Formula; Case; Theory; Remark; ²⁷Al isotropic hyperfine coupling constant [MHz]; b(²⁷Al) = (A_∥ − A_iso)/2 [MHz]
AlN; (Mg_Al + Zn_Al) complex, charge +1, spin 3/2, about C1 symmetry, nucleus: Al with 4 N at 1.87 to 1.91 Å, 1.91 Å from the atom with the most spin; HSE; "the ground state is unsure; the isotropic part lacks core polarization"; -8.16; 0.42